monoclinic NaZr$_2$F$_8$ (space group C2/m, No. 12) by HSE => sizes of the largest moments within atomic spheres (Zr) 0.24 μB
monoclinic HgMn$_4$Cl$_8$ (space group C2/m, No. 12) by HSE => sizes of the largest moments within atomic spheres (Mn) 4.50 μB
trigonal BiMgIrO$_6$ (space group P-31c, No. 163) by HSE => sizes of the largest moments within atomic spheres (Ir) 0.95 μB
tetragonal Ba$_2$TmMoO$_6$ (space group I4/mmm, No. 139) by HSE (remark: 4f moments left out) => sizes of the largest moments within atomic spheres (Mo) 0.49 μB
trigonal KNaIrF$_6$ (space group P312, No. 149) by HSE => sizes of the largest moments within atomic spheres (Ir) 0.55 μB
monoclinic NaCuInBr$_6$ (space group C2, No. 5) by HSE => sizes of the largest moments within atomic spheres (Cu) 0.62 μB
orthorhombic CoFeF$_4$ (space group Pnc2, No. 30) by HSE => sizes of the largest moments within atomic spheres (Fe) 3.48 μB, sizes of the largest moments within atomic spheres (Co) 2.65 μB
triclinic CsAg$_2$MoBr$_8$ (space group P-1, No. 2) by HSE => sizes of the largest moments within atomic spheres (Mo) 2.17 μB, sizes of the largest moments within atomic spheres (Ag) 0.32 μB, sizes of the largest moments within atomic spheres (Br) 0.13 μB
Sr5(O2)(PO4)3 (space group P63/m) by HSE => sizes of the largest moments within atomic spheres (O) 0.33 μB
triclinic Na$_2$PdIrF$_8$ (space group P-1, No. 2) by HSE => sizes of the largest moments within atomic spheres (Ir) 0.53 μB
tetragonal Sr$_2$RhO$_4$ (space group I4$_1$/acd, No. 142) by HSE => sizes of the largest moments within atomic spheres (Rh) 0.56 μB, sizes of the largest moments within atomic spheres (O) 0.11 μB
triclinic Sr$_2$ZrVO$_6$ (space group P-1, No. 2) by HSE => sizes of the largest moments within atomic spheres (V) 0.78 μB